DFT results

At the r²SCAN+rVV10 level, the removal of one surface atom as SiI2(g) on Si(110):H (one H per top Si atom) after 2.4 nm⁻² of the H is displaced by I (surface area of 1.25 nm² per cell) (remark: not checked against measurements; an upper bound) shows a removal energy (at the easiest site found, with any ligands taken from the surface) of 5.62 eV.

At the rev-vdW-DF2//r²SCAN+rVV10 level, the removal of one surface atom as GaF3(g) on fluorinated β-Ga2O3 (010) surface in reconstructed form, terminal and bridging F present, with 0.7 O per nm² replaced by 2 F each (surface area of 1.37 nm² per cell) (remark: not checked against measurements; a rebuilt layer, which a real surface needn't reach; an upper bound) shows a removal energy (at the easiest site found, with any ligands taken from the surface) of 3.75 eV.

At the r²SCAN+rVV10 level, the removal of one surface atom as SiS(g) on initially bare 4H-SiC(11-20), after adsorbing 0.9 S per nm² (1.07 nm² cell) (remark: not checked against measurements; an upper bound) shows a removal energy (at the easiest site found, with any ligands taken from the surface) of 5.28 eV.

According to rev-vdW-DF2//r²SCAN+rVV10, the removal of one surface atom as Ag(g) on initially bare Ag(111), after adsorbing 3.5 N per nm² (0.86 nm² cell) (remark: not checked against measurements; a rebuilt layer, which a real surface needn't reach; an upper bound; r2SCAN+rVV10's magnetism here may be an artefact) has a removal energy (at the easiest site found, with any ligands taken from the surface) of 2.71 eV.

According to HSE06//r²SCAN+rVV10, the removal of one surface atom as NH3(g) on GaN(10-10) terminated by one NH2 per top Ga and one H per top N, loaded with 2.0 HCl/nm² (surface area of 0.99 nm² per cell) (remark: not checked against measurements; an upper bound) has a removal energy (at the easiest site found, with any ligands taken from the surface) of 0.83 eV.

At the rev-vdW-DF2//r²SCAN+rVV10 level, the removal of one surface atom as ZrCl(g) on initially bare ZrN(100), after adsorbing 4.8 Cl per nm² (0.84 nm² cell) (remark: not checked against measurements; an upper bound) shows a removal energy (at the easiest site found, with any ligands taken from the surface) of 8.60 eV.